Computed values

| crystal | symmetry | system | functional | mean distance to the nearest neighbour [Å] | distance between the film's outermost nuclei [Å] | shortest distance between two atoms [Å] |
|---|---|---|---|---|---|---|
| LaBrI2(001) surface | P2_1/m | 7.5 Å slab | HSE06 | 3.197 | 6.338 | 3.087 |
| Be2Re | P63/mmc | (10-10) surface, 3.8 Å film | PBEsol | 2.213 | 2.590 | 2.069 |
| CsCaI3(10-10) surface | R-3c | 5.0 Å slab | HSE06 | 3.147 | 3.805 | 2.950 |
| hexagonal La2O3(10-11) surface | P-3m1 | 8.9 Å slab | HSE06 | 2.281 | 7.839 | 2.166 |
| CsNa2F3(010) surface | Immm | 9.1 Å slab | HSE06 | 2.357 | 6.907 | 2.185 |
| AgAl(001) surface | Pmmn | 14.2 Å slab | r2SCAN | 2.697 | 13.05 | 2.641 |
| Ag7Cu2(10-10) surface | P-3m1 | 9.8 Å slab | r2SCAN | 2.705 | 9.436 | 2.419 |
| TaRhP(001) surface | Pnma | 3.6 Å slab | r2SCAN | 2.365 | 2.120 | 2.272 |
| Sn5Se4 | P21/c | (010) surface, 5.7 Å film | PBEsol | 2.671 | 4.549 | 2.607 |
| Ru2CoNiGe4(010) surface | Cm | 9.3 Å slab | r2SCAN | 2.358 | 7.984 | 2.259 |
| CdZn2SSe2(100) surface | I-4m2 | 8.0 Å slab | HSE06 | 2.404 | 6.578 | 2.295 |
| HfPtPdCu(100) surface | I-4m2 | 4.0 Å slab | r2SCAN | 2.660 | 2.570 | 2.618 |